Computed values

compound & space group & functional & birefringence & refractive index \\
\hline
trigonal CdMg2O3 & P-3m1 & r2SCAN0, of the electrons alone, at long wavelengths & 0.011 & 1.852 \\
CsCd2Br5 & P21/m & r2SCAN, of the electrons alone, at long wavelengths & 0.042 & 1.903 \\
tetragonal GaInN2 & I-42d & r2SCANh, of the electrons alone, at long wavelengths & 0.016 & 2.508 \\
trigonal Nb2ZnBa3O9 & P-3m1 & r2SCAN, of the electrons alone, at long wavelengths & 0.025 & 2.174 \\
rhombohedral BiSbTeSe2 & R3m & r2SCAN, of the electrons alone, at long wavelengths & 1.149 & 4.612 \\
NaGaO2 & R-3m & r2SCANh, of the electrons alone, at long wavelengths & 0.163 & 1.785 \\
monoclinic Ti3Pb2O8 & P21/m & r2SCANh, of the electrons alone, at long wavelengths & 0.142 & 2.209 \\
hexagonal CuKTe & P63/mmc & r2SCAN, of the electrons alone, at long wavelengths & 0.824 & 2.553 \\